Computed values

DFT (PBEsol) gives BaSrHf2O6 [P4/mmm] a lattice constant a of 4.125 Å, a lattice constant c of 8.249 Å, a density of 8.020 g/cm³, a mean distance to the nearest neighbour of 2.224 Å and a mean distance from Hf to its 6 nearest neighbours of 2.063 Å.